First-principles data

Task: estimate the r2SCAN result for BaSrZn2F8 (I-4) (at 300 K).
Answer: 50% thermal conductivity accumulation frequency at 100 nm grain size 44 cm⁻¹ and 90% thermal conductivity accumulation frequency at 100 nm grain size 173 cm⁻¹

Task: estimate the r2SCAN result for La3SbO3 (C2/m) (at 300 K).
Answer: 50% thermal conductivity accumulation frequency at 100 nm grain size 58 cm⁻¹ and 90% thermal conductivity accumulation frequency at 100 nm grain size 150 cm⁻¹

Task: estimate the r2SCAN result for CuPt2S4 (P2/m) (at 600 K).
Answer: 50% thermal conductivity accumulation frequency at 100 nm grain size 55 cm⁻¹ and 90% thermal conductivity accumulation frequency at 100 nm grain size 119 cm⁻¹

Task: estimate the r²SCAN+rVV10 result for BaLa2Se4 (I-42d) (at 600 K).
Answer: 50% thermal conductivity accumulation frequency at 100 nm grain size 46 cm⁻¹ and 90% thermal conductivity accumulation frequency at 100 nm grain size 128 cm⁻¹

Task: estimate the r2SCAN result for Ba2Y3Si2O8F5 (Pba2) (at 600 K).
Answer: 50% thermal conductivity accumulation frequency at 100 nm grain size 45 cm⁻¹ and 90% thermal conductivity accumulation frequency at 100 nm grain size 494 cm⁻¹

Task: estimate the r²SCAN+U result for RbV(SO4)2 (R-3) (at 600 K).
Answer: 50% thermal conductivity accumulation frequency at 100 nm grain size 81 cm⁻¹ and 90% thermal conductivity accumulation frequency at 100 nm grain size 457 cm⁻¹

Task: estimate the r²SCAN+rVV10 result for Sr3BiN (P63/mmc) (at 300 K).
Answer: 50% thermal conductivity accumulation frequency at 100 nm grain size 63 cm⁻¹ and 90% thermal conductivity accumulation frequency at 100 nm grain size 191 cm⁻¹

Task: estimate the r²SCAN+rVV10 result for K5AuO2Te (P4/mmm) (at 300 K).
Answer: 50% thermal conductivity accumulation frequency at 100 nm grain size 49 cm⁻¹ and 90% thermal conductivity accumulation frequency at 100 nm grain size 124 cm⁻¹